Compound & Case & Theory & Remark & Result \\
\hline
acac ligand detachment from Ru(acac)3* to give Ru(acac)2* + acac* on Ru(10-15) with H preadsorbed at 8.9 × 10¹⁴ atoms/cm² & 1.69 nm² cell, acac: acetylacetonate & harmonic transition-state theory on rev-vdW-DF2 & this method missed its lab check on clean surfaces' barriers; may be too fast, as any rise to the separated fragments isn't counted & log10 of the forward rate constant in s⁻¹ (200 °C) 10.1; log10 of the forward rate constant in s⁻¹ (300 °C) 10.7; log10 of the forward rate constant in s⁻¹ (400 °C) 11.0; log10 of the reaction probability per collision from the gas (300 °C, if the layer doesn't block it) 0.0 \\
EtCp* + O* → cyclo[C(CHCH3)CHCHCHCH]* + OH* on Rh(100) & - & harmonic transition-state theory on optB88-vdW//rev-vdW-DF2 & the same calculation in rev-vdW-DF2 missed its lab check on barriers; a lower path, on which other bonds change too, may exist & log10 of the forward rate constant in s⁻¹ (200 °C, per site at unit coverages) 4.3; log10 of the forward rate constant in s⁻¹ (300 °C, per site at unit coverages) 5.6; log10 of the forward rate constant in s⁻¹ (400 °C, per site at unit coverages) 6.6; log10 of the backward rate constant in s⁻¹ (300 °C, per site at unit coverages) 2.4 \\
reaction Ni(CH2CHCH2)(Cp)* → Ni(CH2CHCH2)* + (Cp)* on Al/Ni-terminated NiAl(110) precovered with 4.3 C2H5 per nm² & 0.94 nm² cell & harmonic transition-state theory on r2SCAN+rVV10//rev-vdW-DF2 & the same calculation in rev-vdW-DF2 missed its lab check on clean surfaces' barriers; the layer rearranges into a higher form than its reference, and a lower one may exist; a lower path, on which other bonds change too, may exist; a lower path may have been missed; only an estimate, as no saddle converged; may be too fast, as any rise to the separated fragments isn't counted & log10 of the forward rate constant in s⁻¹ (200 °C) -10.6; log10 of the forward rate constant in s⁻¹ (300 °C) -6.6; log10 of the forward rate constant in s⁻¹ (400 °C) -3.8; log10 of the reaction probability per collision from the gas (300 °C, if the layer doesn't block it) -18.0 \\
Ir(100): Ir(CF3C(O)CC(CF3)O)(CO)2* -> Ir(CO)2* + CF3C(O)CC(CF3)O* & - & harmonic transition-state theory on r2SCAN+rVV10//rev-vdW-DF2 & the same calculation in rev-vdW-DF2 missed its lab check on barriers & log10 of the forward rate constant in s⁻¹ (200 °C) 10.9; log10 of the forward rate constant in s⁻¹ (300 °C) 11.2; log10 of the forward rate constant in s⁻¹ (400 °C) 11.5; log10 of the backward rate constant in s⁻¹ (300 °C, per site at unit coverages) 4.7 \\
reaction Cu(hfac)(cod)* → Cu(CF3C(O)CC(CF3)O)(cod)* + H* on Al-terminated θ-CuAl2(001) precovered with 21.9 Cu per nm² & 1.83 nm² cell, cod: 1,5-cyclooctadiene, hfac: hexafluoroacetylacetonate & harmonic transition-state theory on RPBE//rev-vdW-DF2 & the surface itself rearranges; the layer rearranges into a lower form than its reference; an adsorbed state may be short-lived; it may split as it lands; the barrier may be far too high, as the path may not begin at the reactant's lowest pose; counts from the reactant's rearranged layer; the top may be too high, as its layer is in a higher form than the reactant's; the layer is metastable; may be too fast, as any rise to the separated fragments isn't counted; the reactant is unbound in this method, so this means little & log10 of the forward rate constant in s⁻¹ (200 °C) 0.4; log10 of the forward rate constant in s⁻¹ (300 °C) 2.4; log10 of the forward rate constant in s⁻¹ (400 °C) 3.8 \\
the reaction HCOOH* → COOH* + H* on Mo(110) precovered with 1.7 C6H6 per nm² & 1.75 nm² cell & harmonic transition-state theory on r2SCAN+rVV10//rev-vdW-DF2 & the same calculation in rev-vdW-DF2 missed its lab check on clean surfaces' barriers; the barrier may be too high, as the path starts above the reactants' lowest state & log10 of the forward rate constant in s⁻¹ (200 °C) 11.0; log10 of the forward rate constant in s⁻¹ (300 °C) 11.4; log10 of the forward rate constant in s⁻¹ (400 °C) 11.8; log10 of the backward rate constant in s⁻¹ (300 °C, per site at unit coverages) 5.0 \\
HCN(ads) → CH(ads) + N(ads) on Al/Cu-terminated η2-CuAl(001) in the b < c < a axis setting & - & harmonic transition-state theory on r2SCAN+rVV10//rev-vdW-DF2 & the same calculation in rev-vdW-DF2 missed its lab check on barriers; the barrier may be too low, as DFT didn't follow the whole path & log10 of the forward rate constant in s⁻¹ (200 °C) -4.6; log10 of the forward rate constant in s⁻¹ (300 °C) -1.5; log10 of the forward rate constant in s⁻¹ (400 °C) 0.6; log10 of the backward rate constant in s⁻¹ (300 °C, per site at unit coverages) -4.5; log10 of the reaction probability per collision from the gas (300 °C) -6.6 \\
decomposition of adsorbed CNH to adsorbed NH and adsorbed atomic carbon on Al/Ru-terminated RuAl(110) & - & harmonic transition-state theory on optB88-vdW//rev-vdW-DF2 & the same calculation in rev-vdW-DF2 missed its lab check on barriers & log10 of the forward rate constant in s⁻¹ (200 °C) 1.6; log10 of the forward rate constant in s⁻¹ (300 °C) 3.4; log10 of the forward rate constant in s⁻¹ (400 °C) 4.6; log10 of the backward rate constant in s⁻¹ (300 °C, per site at unit coverages) -1.1 \\